{"formula": "amorphous In-Zn oxide (In:Zn = 1:3)", "case": "O atom (of those within 4 Å) whose 1s level changes most at an O vacancy (charge 0)", "xc": "LAK with a full core hole on r2SCAN geometries", "remark": "such values missed their lab check; a learned potential made the glass; most sites may ionize in a larger cell; some sites aren't minima in HSE06; some sites include a lasting rearrangement of the glass", "shift of the centroid of the O K-edge absorption (relative to the same atom without the defect, mean over 27 sites) [eV]": -0.03, "shift of the centroid of the O K-edge absorption (relative to the same atom without the defect, lowest of 27 sites) [eV]": -0.53, "shift of the centroid of the O K-edge absorption (relative to the same atom without the defect, highest of 27 sites) [eV]": 0.15, "scatter (1σ) of the shift of the centroid of the O K-edge absorption (over 27 sites) [eV]": 0.16, "shift of the centroid of the O K-edge absorption (relative to the same atom without the defect, mean over the 3 sites where it's bonded to 2 In and 2 Zn) [eV]": -0.15, "shift of the centroid of the O K-edge absorption (relative to the same atom without the defect, mean over the 4 sites where it's bonded to 3 In and 1 Zn) [eV]": -0.02}